First-principles data

When a (103)-oriented surface of Ag3 Mg4 in #139 (half a plane of Ag termination above Mg, Mg, Ag and Ag) is calculated with r²SCAN, the surface relaxation Δz of the outer Ag atoms (relative to the slab center, outward positive) is -0.29 angstrom.